Holes in SrAs3 (C2/m) was studied in r²SCAN + spin-orbit coupling (remark: The undoped crystal's own electrons and holes change the coefficient by 10 μV/K or more up to 10²⁰ per cm³ at 300 K, up to 10²⁰ at 600 K and up to 10²⁰ at 900 K, and the second set's often at heavier doping and lower temperature too. Those values, of which some even have their sign reversed, hang on the overlap, and on giving electrons and holes the same relaxation time. r2SCAN can close a real gap), where its Seebeck coefficient α for a doping density of 1e+18/cm³ at 600 K equals 7 uV/K, its Seebeck coefficient α for a doping density of 1e+19/cm³ at 600 K equals 9 uV/K, its Seebeck coefficient α for a doping density of 1e+20/cm³ at 600 K equals 30 uV/K and its Seebeck coefficient α for a doping density of 1e+21/cm³ at 600 K equals 24 uV/K.